[rev-vdW-DF2] reaction N(CH3)2* + HI* → HN(CH3)2* + I* on W(110) (remark: this method missed its lab check): energy barrier measured from the isolated adsorbed reactants = 0.45 eV
[r2SCAN+rVV10//rev-vdW-DF2] MoCl5* + B* -> MoCl4* + BCl* on Mo (110) (remark: the same calculation in rev-vdW-DF2 missed its lab check; a lower path, on which other bonds change too, may exist; only an estimate, as no saddle converged): energy barrier measured from the isolated adsorbed reactants = 0.86 eV
[r2SCAN+rVV10//rev-vdW-DF2] the reaction cyclo[C(CHC)CHCHCHCHCH]* + O* → cyclo[C(CC)CHCHCHCHCH]* + OH* on Ru(10-15) (remark: the same calculation in rev-vdW-DF2 missed its lab check): energy barrier measured from the isolated adsorbed reactants = 1.78 eV
[optB88-vdW//rev-vdW-DF2] reaction Rh(C2H4)2(Cp)* + O* → Rh(cyclo[CCHCHCHCH])(C2H4)2* + OH* on Rh(111) (remark: the same calculation in rev-vdW-DF2 missed its lab check): energy barrier measured from the isolated adsorbed reactants = 1.20 eV
[r2SCAN+rVV10//rev-vdW-DF2] MoOCl4* + Si* -> MoOCl3* + SiCl* step on the Si-terminated tetragonal MoSi2(112) slab (remark: the same calculation in rev-vdW-DF2 missed its lab check; the surface itself rearranges): energy barrier measured from the isolated adsorbed reactants = 0.71 eV
[rev-vdW-DF2] H2* + Cl* → HCl* + H* on NiAl (110), mixed Al–Ni terminated surface (remark: this method missed its lab check; DFT didn't follow the whole path): energy barrier measured from the isolated adsorbed reactants = 0.84 eV
[r2SCAN+rVV10//rev-vdW-DF2] CH2CCH2* + O* -> CH2CCH* + OH* on Ir (111) (remark: the same calculation in rev-vdW-DF2 missed its lab check): energy barrier measured from the isolated adsorbed reactants = 1.50 eV
[r2SCAN+rVV10//rev-vdW-DF2] reaction Ni(Me-amd)* + O* → Ni(CH3NC(CH3)NCH2)* + OH* on Ni(111), Me-amd: N,N'-dimethylacetamidinate (remark: the same calculation in rev-vdW-DF2 missed its lab check): energy barrier measured from the isolated adsorbed reactants = 1.18 eV
[optB88-vdW//rev-vdW-DF2] WCl6* + SiCl3* → WCl5* + SiCl4* on tetragonal WSi2(112) (Si termination) (remark: the same calculation in rev-vdW-DF2 missed its lab check; a lower path, on which other bonds change too, may exist; a much lower path may exist; DFT didn't follow the whole path; further bonds break past the saddle): energy barrier measured from the isolated adsorbed reactants = 2.28 eV